First-principles data

crystal & symmetry & method & remark & calculated band gap E$_{g}$ [eV] \\
\hline
cubic CrInCs$_{2}$I$_{6}$ & Fm$\bar{3}$m, cubic & r2SCAN50 & not the ground state & 2.8 \\